Computed values

When Ta(N) Σ3 (112)/[1-10] symmetric tilt grain boundary, bcc Ta host with N at the boundary (A = 0.80 nm² per solute) is calculated with RPBE (remark: the same calculation in r2SCAN missed its lab check), the segregation energy from interstitial solution in bulk tantalum to the energetically most favourable site (negative if bound) is -0.38 eV.